Na₃Mg₂SbO₆ (space group C2/m) / DFT (r2SCAN) / cell volume per atom: 11 Å3/atom
Sc₂TiRh₅B₂ (space group P4/mbm) / DFT (r2SCAN) / computed bandgap: 0.0 eV
TlYSe₂ (space group P6₃/mmc) / DFT (LDA) / magnetization M: 0.0 Bohr magnetons per atom
monoclinic GaAlO3 (space group C2/m) / DFT (r2SCAN) / density ρ: 4.80 g/cm^3 / cohesive energy per atom: 5.66 eV per atom
Ca₂CoO₃ (space group Fddd) / r²SCAN+U / formation energy: -2.6 eV per atom
ZrFe2Ge2 (space group I4/mmm) / DFT (r2SCAN) / formation energy: -0.4 eV per atom
Pd₂Sn₄Bi₃ (space group R-3m) / DFT (r2SCAN) / formation energy: -0.2 eV per atom
NbMoF8 (space group Cmmm) / r²SCAN+U / formation energy: -3.0 eV per atom
lutetium(III) fluoride (LuF₃) (space group R-3c) / r²SCAN+rVV10 / formation energy: -4.3 eV per atom; vs measured: LuF3 (orthorhombic, Pnma): formation enthalpy -1680 kJ/mol, or -4.353 eV/atom (298 K)
EuUO₃ (space group Pnma) / DFT (r2SCAN) / cell volume per atom: 16 Å3/atom
Cr3N2H (space group R-3m) / DFT (PBE) / formation energy: -0.3 eV per atom
CsBr₂ (space group I4/mmm) / G0W0@r²SCAN, before the exciton / computed fundamental gap from G0W0 without electron–hole interaction: 3.79 eV